{"formula": "hydroxylated α-quartz SiO2(10-10) with 7.6 vicinal silanols nm⁻²", "case": "etch step (*O)3Si(OH) + HF(g) + H2O(g) → (*O)3SiF + H2O(g) + H2O(g) (HF replacing OH, with H2O as the proton's relay), 1.31 nm² cell", "xc": "HSE06-D3(BJ)//r²SCAN+rVV10 with a CCSD(T) cluster correction", "remark": "not checked against measurements", "coadsorption energy E_coads of both reactant molecules (negative = bound) [eV]": -1.17, "ΔE_rxn with reactants and products at infinite separation [eV]": 0.03, "reaction energy before product desorption (relative to isolated reactants) [eV]": -1.33, "product desorption energy (total for both gas molecules) [eV]": 1.37}